| formula | symmetry | system | functional | remark | result |
|---|---|---|---|---|---|
| hydroxylated α-cristobalite SiO2(101) (single silanols, 4.9 OH/nm²) | - | band of the antisymmetric C-H stretch of CH3 bonded to O (4 modes per cell) at the reacting site after the step O-Hf(OMe)3* → O-HfH(OMe)2* + H2C=O (earlier: Hf(OMe)4 monomer binds at O-H and loses OMe as MeOH), 1.6 nm² cell | r2SCAN+rVV10 | such values missed their lab check in r2SCAN+rVV10; the product may have lower forms | intensity-weighted band center in the harmonic approximation 3076 1/cm; Morse estimate of the anharmonic vibrational wave number 2945 1/cm; harmonic vibrational frequency upon H-to-D isotopic substitution 2282 1/cm |
| β-phase Si3N4 (0001) surface with areal densities of 6.0 NH2/nm² and 6.0 NH/nm² | - | gain peak (mostly the bend of NH bonded to Ru and Si) in the infrared difference spectrum (after less before, reacting groups only, field normal to the surface, 20 cm-1 line width) of the step N-H* + RuCp2 → N-Ru(C5H5)* + CpH, 1.5 nm² cell | r2SCAN+rVV10 | such values missed their lab check in r2SCAN+rVV10; the product may have lower forms | harm. freq. 1029 1/cm |
| m-ZrO2 | - | substitutional Ge on the Zr site adjacent to an O interstitial, charge +1, C1 symmetry, local vibrational mode: the only one, mainly a stretch of O-O | RPBE at r2SCAN's lattice | its lab check passed, but had no case like this | harm. freq. 1031 1/cm |
| amorphous InGaZnO4 with 6.9 OH/nm² | - | band of the Ga-O stretch of O bonded to Ga and Si (mixed with the Si-O stretch of O bonded to Ga and Si; symmetric Si-C stretch of CH3 bonded to Si; one mode per cell) at the reacting site after the step O-H* + SiMe3(NMe2) → O-SiMe3* + HNMe2, 1.2 nm² cell | r2SCAN+rVV10 | such values missed their lab check in r2SCAN+rVV10; one small patch, and a learned potential made the glass; the product may have lower forms | harm. freq. 509 1/cm; harmonic vibrational frequency upon H-to-D isotopic substitution 478 1/cm |
| HfO2 | Pca21, No. 29 | substitutional N on the O site adjacent to substitutional Sc on the Hf site, charge +1, at a 3-fold site of O, C1 symmetry, local vibrational mode: the only one, mainly a stretch of O-N | RPBE at r2SCAN's lattice | its lab check passed, but had no case like this | harm. freq. 928 1/cm |
| clean (111) surface of rhodium | - | band of the symmetric Rh-F stretch of F bonded to three Rh (one mode per cell) at the reacting site before the step F* + BF2* → BF3 (earlier: BF3 dissociates at its bond to F), 1.0 nm² cell | r2SCAN+rVV10 | such values missed their lab check in r2SCAN+rVV10 | harm. freq. 366 1/cm |
| wurtzite GaN | P63mc | B on Ga's site next to Fe on Ga's site, charge 0, C1 symmetry, local vibrational mode: the 2nd highest of 7 | PBEsol at r2SCAN's lattice | may lie within the host's longitudinal optical band | harm. freq. 741 1/cm |
| TiN(111) capped by a complete O layer occupying the sites the next N layer would take, one O in three bearing H | - | band of the Mo-Cl stretch of Cl bonded to Mo (mixed with the motion of the slab's own bonds; one mode per cell) at the reacting site after the step O-H* + MoO2Cl2 → O-MoO2Cl* + HCl, 0.9 nm² cell | r2SCAN+rVV10 | such values missed their lab check in r2SCAN+rVV10; an idealized termination; the product may have lower forms | harm. freq. 437 1/cm; harmonic vibrational frequency upon H-to-D isotopic substitution 436 1/cm |
| Ge(100)-(2×1), with one SH and one H on each dimer, and every SH on the same side of the row | - | band of the S-H stretch of SH bonded to Ge (one mode per cell) at the reacting site before the step S-H* + SiMe3(NMe2) → S-SiMe3* + HNMe2, 1.3 nm² cell | r2SCAN+rVV10 | - | harm. freq. 2648 1/cm; Morse estimate of the anharmonic vibrational wave number 2540 1/cm; harmonic vibrational frequency upon H-to-D isotopic substitution 1901 1/cm |
| hexagonal La2O3 | P-3m1, No. 164 | substitutional N on the O site adjacent to substitutional Si on the La site, charge +2, at a 4-fold site of O, C1 symmetry, local vibrational mode: the 3rd highest of 5 | r²SCAN | its lab check passed, but had no case like this | harm. freq. 799 1/cm; ω_harm (defect ²⁸Si → ³⁰Si) 796 1/cm; harmonic vibrational frequency with the defect's ¹⁴N replaced by ¹⁵N 795 1/cm; harmonic wavenumber after ¹⁶O → ¹⁸O isotopic substitution of one oxygen atom 1.68 Å from the defect's silicon 783 1/cm |
| bare silicon (001) surface with a 2×1 reconstruction | - | band of the Ge-H stretch of GeH bonded to three Si (one mode per cell) at the reacting site after the step SnH4(g) → SnH3* + H* (at neighbouring atoms of two dimers in one row (bare Ge and bare Ge)), 2.4 nm² cell | rev-vdW-DF2 | the product may have lower forms | harm. freq. 1956 1/cm |
| rutile SnO2 | P42/mnm | Si on Sn's site, charge 0, D2h symmetry, local vibrational mode: the 2nd highest of 3, mostly of atoms other than the defect's Si, in a phonon gap | PBEsol at r2SCAN's lattice | its lab check passed, but had no case like this; may lie within the host's longitudinal optical band | harm. freq. 402 1/cm |
| AlN | - | substitutional C on the Al site, charge 0, Cs symmetry, local vibrational mode: the highest of 3 | PBEsol at r2SCAN's lattice | - | harm. freq. 1002 1/cm |
| c-BAs | - | substitutional C on the As site, charge -1, Td symmetry, local vibrational mode: the 3rd highest of 4, mostly of atoms other than the defect's C, degenerate, in a phonon gap | PBEsol at r2SCAN's lattice | its lab check passed, but had no case like this | harmonic mode frequency ω (64-site supercell, Brillouin zone sampled at one point) 561 1/cm |
| clean (110) surface of tantalum | - | band of the bend of CH bonded to two C and Ru (the 5th highest in wavenumber of 6 such; 2 modes per cell) at the reacting site after the step RuCp2 → Ru(C5H5)* + C5H5*, 1.2 nm² cell | r2SCAN+rVV10 | such values missed their lab check in r2SCAN+rVV10; the product may have lower forms | intensity-weighted band center in the harmonic approximation 880 1/cm; harmonic vibrational frequency upon H-to-D isotopic substitution 699 1/cm |
| hydroxylated α-Al2O3(1-102) slab bearing 4.1 terminal and 4.1 bridged OH per square nanometer of surface | - | band of the bend of OH bonded to three Al (mixed with the Al-O stretch of O bonded to three Al and Hf; the 4th highest in wavenumber of 4 such; one mode per cell) at the reacting site after the step O-H* + HfCl4 → O-HfCl3* + HCl, 1.2 nm² cell | rev-vdW-DF2 | such values missed their lab check in r2SCAN+rVV10; the product may have lower forms; less sure, as it couples to atoms that were held | harm. freq. 606 1/cm |
| α-quartz GeO2 | - | substitutional Si on the Ge site, charge 0, C2 symmetry, local vibrational mode: the highest of 10 | HSE06 at r2SCAN's lattice | its lab check passed, but had no case like this; may lie within the host's longitudinal optical band | harm. freq. 1050 1/cm |
| ruthenium(0001) carrying a quarter monolayer of oxygen in hcp hollows, (2×2) | - | band of the antisymmetric deformation of CH3 bonded to C (the higher in wavenumber of 2 such; 3 modes per cell) at the reacting site after the step ZnEt2 → ZnEt* + Et*, 1.0 nm² cell | GGA-PBEsol | such values missed their lab check in r2SCAN+rVV10; the product may have lower forms | intensity-weighted band center in the harmonic approximation 1429 1/cm |
| cubic Y2O3 | - | substitutional Si on the Y site adjacent to an O interstitial, charge +1, C1 symmetry, local vibrational mode: the highest of 5, mainly a stretch of O-O | HSE06 at r2SCAN's lattice | its lab check passed, but had no case like this | harm. freq. 1041 1/cm |
| bare Mo(110) | - | band of the Mo-F stretch of F bonded to Mo and W (4 modes per cell) at the reacting site after the step WF6 → WF5* + F*, 1.1 nm² cell | r2SCAN+rVV10 | such values missed their lab check in r2SCAN+rVV10; the product may have lower forms | intensity-weighted band center in the harmonic approximation 357 1/cm |
| GaAs | - | substitutional Te on the As site adjacent to an interstitial H atom, charge 0, C3v symmetry, local vibrational mode: the 2nd highest of 2, a bend or wag of H across its bond to Ga, 2-fold degenerate | r²SCAN | - | harm. freq. 747 1/cm; harmonic mode frequency ω (64-site supercell, Brillouin zone sampled at one point) 762 1/cm; harmonic wavenumber with deuterium substituted for the hydrogen atom of the defect 531 1/cm |
| wurtzite ZnO | P63mc | Si on Zn's site next to Sn on Zn's site, charge +2, Cs symmetry, local vibrational mode: the highest of 6, mainly a stretch of O-Si | PBEsol at r2SCAN's lattice | its lab check passed, but had no case like this | harm. freq. 847 1/cm |